Within a hydrogen-like model (on r2SCAN's band mass), a F interstitial defect in Al$_2$SiTe [I$\bar{4}$2d] (remark: a hydrogen-like estimate) is found to have a defect's acceptor level, above the valence-band top of 0.04 eV and a defect's deepest level, from the nearer band edge of 0.04 eV.

An As-on-Se antisite in AlAsSeZn [R3m] was studied in r2SCAN, against HSE06's band edges, where its defect's acceptor level, above the valence-band top equals 0.14 eV and its defect's deepest level, from the nearer band edge equals 0.14 eV.

Interstitial F in In3GaO6 [Ia-3] was studied in r2SCAN, against HSE06's band edges, where its defect's acceptor level, above the valence-band top equals 1.10 eV and its defect's deepest level, from the nearer band edge equals 1.10 eV.

Within a hydrogen-like model (on r2SCAN+rVV10's band mass), a F interstitial defect in Cd$_2$Hg$_2$MgSe$_5$ [I$\bar{4}$m2] (remark: a hydrogen-like estimate) is found to have a defect's acceptor level, above the valence-band top of 0.06 eV and a defect's deepest level, from the nearer band edge of 0.06 eV.

Within r2SCAN, against HSE06's band edges, an Ag atom occupying a Mg lattice site in MgS (magnesium sulfide) [F$\bar{4}$3m] is found to have a defect's acceptor level, above the valence-band top of 1.98 eV, a peak of the defect's emission of 2.15 eV and a defect's classical barrier to capture of 2.92 eV.

Within r2SCAN, against HSE06's band edges, Cu on Hg's site in HgCd4S5 [R3m] is found to have a defect's acceptor level, above the valence-band top of 0.92 eV and a defect's deepest level, from the nearer band edge of 0.59 eV.

Within r2SCAN+rVV10, against HSE06's band edges, an Ag atom occupying a Cd lattice site in CdSe$_3$Zn$_2$ [Cc] is found to have a defect's acceptor level, above the valence-band top of 0.62 eV and a defect's deepest level, from the nearer band edge of 0.62 eV.

A Ga atom occupying a Si lattice site in Cu$_2$SSiTe$_3$Zn [Cm] was studied in a hydrogen-like model (on r2SCAN's band mass) (remark: a hydrogen-like estimate), where its defect's acceptor level, above the valence-band top equals 0.03 eV and its defect's deepest level, from the nearer band edge equals 0.03 eV.

Within r2SCAN, against HSE06's band edges, a Lu atom occupying a Hf lattice site in HfO$_4$Sr$_2$ [P4$_2$/ncm] is found to have a defect's acceptor level, above the valence-band top of 1.49 eV, a defect's deepest level, from the nearer band edge of 1.49 eV, a peak of the defect's emission of 3.11 eV and a defect's classical barrier to capture of 2.97 eV.

A Sb atom occupying a Zr lattice site in ZrO$_2$ (zirconia) [Pca2$_1$] was studied in r2SCAN, against HSE06's band edges, where its defect's acceptor level, above the valence-band top equals 3.20 eV and its defect's deepest level, from the nearer band edge equals 2.29 eV.

Within r2SCAN, against HSE06's band edges, an In atom occupying a Hf lattice site in ordered Hf$_{0.5}$Zr$_{0.5}$O$_2$ [P2$_1$/c] is found to have a defect's acceptor level, above the valence-band top of 0.57 eV and a defect's deepest level, from the nearer band edge of 0.57 eV.

A Sr atom occupying an Al lattice site in ordered In$_{0.5}$Al$_{0.5}$N [Pmc2$_1$] was studied in r2SCAN, against HSE06's band edges, where its defect's acceptor level, above the valence-band top equals 1.01 eV and its defect's deepest level, from the nearer band edge equals 1.01 eV.